Computed values

r²SCAN+D4 predicts that rhombohedral zirconium(IV) telluride (R-3m) has a ρ_calc of 5.87 g cm⁻³, an E_hull (compound itself excluded from the hull) of 12 meV per atom and a density of states at the Fermi energy of 0.18 per eV per atom. In the lab, ZrTe2 (P-3m1) shows a density of 6.38 g/cm³.